Ti6AlSiC4 [P-6m2], B on the C site (B_C) (site 1 of 2), 1-in-16 replacement / DFT (PBEsol) / ΔE_sub: 1.4 eV